crystal & space group & method & remark & net magnetic moment μ [μB per atom] \\
\hline
Ga5InPt6 & No. 189 & r2SCAN meta-GGA & - & 0.00 \\
AlPt4 & No. 87 & r2SCAN meta-GGA & the magnetic order is undecided & 0.06 \\
YIr3B & Pm-3m & r2SCAN meta-GGA & - & 0.00 \\
Ta12AuLu3O36 & No. 6 & r2SCANh & - & 0.00 \\
Cu2AsO4 & No. 141 & r2SCAN meta-GGA & the magnetic order is undecided & 0.14 \\
SnCdK2O4 & No. 82 & r2SCAN meta-GGA & - & 0.00 \\
GeSi3 & No. 51 & r2SCAN+rVV10 & - & 0.00 \\
beryllium aluminum oxide & No. 227 & r2SCAN+rVV10 & - & 0.00 \\
AlNH3PO4 & No. 143 & r2SCAN+rVV10 & - & 0.00 \\
LiRh2O4 & P21/c & r2SCAN meta-GGA & - & 0.00 \\
Zr2Sc6C7 & No. 225 & r2SCAN meta-GGA & - & 0.00 \\
YAl7N8 & Pmc21 & r2SCAN meta-GGA & - & 0.00 \\